DFT-PBEsol run on HfNi2Si2 in I4/mmm, (100) surface, 5.6 Å film finished: computed band gap = 0.0 eV
DFT-r2SCAN run on FeB-type lanthanum monosilicide, (001) face, 11.9 Å thick layer (remark: doubtful: it includes the strain energy of another functional's geometry) finished: surface energy = 1.2 J/m²